First-principles data

When Sc3MgGa2 (space group P-3m1) is calculated with r²SCAN, the theoretical VBM–CBM gap is 0.0 eV.